Computed values

formula  space group  theory  remark  formation enthalpy [eV per atom]
magnesium silver titanium selenide MgAg₂TiSe₄  I-4  r2SCAN+D3(BJ)-ATM  doubtful: it includes the strain energy of another functional's geometry  -0.8